Simulation summary

Calculations on 0.6-micron-thick GaAs with 1E15/cm³ doping with PBE bands matched to HSE06, with golden-rule ionisation and PBE phonon scattering in an energy-diffusion equation yield a field at which holes ionise 10⁴ times per cm of 0.296 MV/cm.
With PBE bands matched to HSE06, with golden-rule ionisation and PBE phonon scattering in an energy-diffusion equation, we obtain for 0.95-µm-thick GaInP2 doped at 3×10¹⁶ cm⁻³ a field at which holes ionise 10⁴ times per cm of 0.511 MV/cm.
Calculations on 1.06-µm-thick InP doped at 3×10¹⁶ cm⁻³ with PBE bands matched to HSE06, with golden-rule ionisation and PBE phonon scattering in an energy-diffusion equation yield a field at which holes ionise 10⁴ times per cm of 0.392 MV/cm.